According to GW (G0W0 from r2SCAN), Sr₃SSe₂ (space group No. 71) has a calculated Eg (direct) of 4.180 eV.

According to r2SCAN-L, a neutral Ti interstitial (Tiᵢ) in Ti₂MoC₂Si (space group No. 187) (supercell size: 48 atoms, reference: pure elements) (remark: doubtful: it includes the strain energy of another functional's geometry) has an E_form of 0.89 eV.

According to DFT-PBEsol, Si substituting for Co in C15 TiCo2 (space group Fd-3m) (1 in 16) has a lattice constant a of 6.565 angstrom, an average bond length at the dopant site (6 nearest neighbors) of 2.303 angstrom and a lattice volume change on a per-atom basis of 0.518 %.

According to DFT-r2SCAN, a Zn dopant on a Mo site (Zn_Mo) in intermetallic MoAl₅ (space group No. 167) (1 out of 8) has a substitution energy E_sub of 2.99 eV.

At the OFR2 level, a neutral Hf vacancy (site 1 of 2) in Hf4Nb2Al3C3 (space group C2/c) (24-atom cell) shows a DOS near EF (about ±0.4 eV) of 0.437 states/eV per atom.

According to GFN1-xTB (tight binding), a neutral S-on-Mo antisite (next to 5 S and 1 Se) in TiMo3S7Se (space group Pm) (24-atom cell) (remark: doubtful: it relaxed to a cell whose proportions differ from the given one's by over 8%) has a DOS near EF (about ±0.4 eV) of 0.516 states/eV per atom.

According to DFT-r2SCAN, a neutral Pt vacancy (next to 3 Al, 4 Pt, 3 Sc and 1 Y) in YScPt4Al2 (space group P-6m2) (32-atom cell) has an average outward displacement of the defect's nearest neighbors of -0.016 angstrom and a maximum change in position of a host atom of 0.135 angstrom.

At the DFT-r2SCAN level, a neutral S-site vacancy (V_S) (5-fold site) in tin sulfide (Sn₄S₅) (space group No. 87) (36-atom supercell) shows a DOS near EF (about ±0.4 eV) of 0.107 states/eV per atom.

According to DFT-PBEsol, ordered In₀.₁₂₅Ga₀.₃₇₅Al₀.₅As (space group No. 5) has a volume of 23.5 Å³ per atom.

At the DFT-HSE06 level, intermetallic Ta₂CuPtPd₁₂ (space group No. 139) shows a volume of 14.9 Å³ per atom.

At the HISS level, lanthanum scandium bismuth phosphide (La₂Sc₂Bi₂P) (space group No. 139) shows a DOS near EF (about ±0.4 eV) of 0.644 states/eV per atom.

At the DFT-HSE06 level, a Pb dopant on a Tl site (Pb_Tl) (6-fold site) in cesium thallium bromide (Cs₂Tl₃Br₅) (space group No. 12) (1 out of 9) shows a calculated width of the largest electronic gap close to EF of 3.287 eV and a calculated HOMO-LUMO gap of 0.000 eV.

In the lab, bulk PbTe (rocksalt, Fm-3m) shows a smallest direct gap of 0.32 eV (300 K, direct). According to r2SCAN+rVV10, a (110)-oriented rock salt PbTe surface (space group No. 225) (11.4 Å thick film) has a calculated Eg (direct) of 0.708 eV.

At the DFT-PBEsol level, a (101̄1)-oriented intermetallic MgAg₃Ga₃ surface (space group No. 166) (12.6 Å thick film) shows a γ_surf of 0.67 J/m2.

At the vdW-DF3-opt2 level, Sb substituting for Hg in Cu2HgSiSe4 (space group Pmn21) (1 in 4) (remark: doubtful: it includes the strain energy of another functional's geometry) shows a substitution energy E_sub of 1.23 eV.

According to r2SCAN+D3(BJ), yttrium bismuth oxide (YBiO₄) (space group No. 15) has a hole effective mass (harmonic mean over directions) of 3.153 m₀.

According to BLYP, a (110)-oriented intermetallic RuIr₂NiAl₄ surface (space group No. 99) (10.5 Å thick film) (remark: doubtful: it includes the strain energy of another functional's geometry) has a γ_surf of 1.40 J/m2.

According to DFT-r2SCAN, the (11-20) surface of SrMgAg2In2 (space group P-3m1) (9.4 Å film) has an electron work function of 3.72 eV.

According to DFT-HSE06, N substituting for C (site 1 of 3) in GeSi12C3 (space group Cm) (1 in 6) (remark: doubtful: it includes the strain energy of another functional's geometry) has a substitution energy E_sub of -0.94 eV.

According to OFR2, the (001) surface of TlIO4 (space group I41/a) (12.6 Å film) has an electron affinity (EA) of 4.79 eV.

At the DFT-r2SCAN level, the (101̄1) surface of vanadium nickel germanide (VNi₆Ge₆) (space group No. 191) (7.5 Å thick film) shows an electron work function of 4.82 eV.

According to DFT-PBEsol, a neutral N vacancy in Zr6NO2 (space group Pnnm) (36-atom cell, from the pure elements) has an E_form of 3.94 eV.

At the DFT-PBEsol level, a Cd dopant on a Tl site (Cd_Tl) in intermetallic DyTl₃ (space group No. 221) (1 out of 24) (remark: doubtful) shows a substitution energy E_sub of 0.29 eV.

According to DFT-r2SCAN, the (001) surface of ruthenium phosphide (RuP₃) (space group No. 2) (10.9 Å thick film) has an electron work function of 5.22 eV.

At the DFT-HSE06 level, a (0001)-oriented intermetallic Mg₂RuIn surface (space group No. 194) (16.7 Å thick film) shows a calculated band-gap energy of 0.00 eV.

According to DFT-r2SCAN, a Si dopant on a Ni site (Si_Ni) in barium nickel oxide (BaNiO₂) (space group No. 63) (1 out of 8) has a net μ_spin per cell of 2 Bohr magnetons and a largest local magnetic moment (spin contribution) of 0.991 Bohr magnetons.

At the DFT-PBEsol level, a Sn dopant on an As site (Sn_As) (site 2 of 2) in cesium arsenide (Cs₂As₃) (space group No. 69) (1 out of 18) (remark: doubtful: the moment doesn't fit the electron count, so bands are partly filled on this k-mesh) shows a net μ_spin per cell of 0.557 Bohr magnetons and a largest local magnetic moment (spin contribution) of 0.071 Bohr magnetons.

At the DFT-r2SCAN level, yttrium iridium oxide (Y₃IrO₇) (space group No. 63) shows an E_form of -2.94 eV atom⁻¹.

At the mBJ level, SnPb₅S₃Te₂Se (space group No. 8) (remark: doubtful) shows a hole effective mass (harmonic mean over directions) of 0.247 m₀.

According to rVV10, a sheet of VSnPt2Se8 (space group C2/m) (1 layer) has an average nearest-neighbor distance of 2.571 angstrom, a vertical distance between the top and bottom atoms of 2.989 angstrom, a lattice constant a of 7.539 angstrom and a lattice parameter b of 12.91 angstrom.

According to N12, a neutral Ca-site vacancy (V_Ca) (20-fold site) in intermetallic Ca₃Ag₂Zn₇ (space group No. 12) (supercell size: 36 atoms, reference: pure elements) (remark: doubtful: it includes the strain energy of another functional's geometry) has an E_form of 2.67 eV.

According to r2SCAN+D3(BJ)-ATM, a (100)-oriented intermetallic Ag₃Cu surface (space group No. 129) (7.1 Å thick film) has an electron work function of 4.15 eV.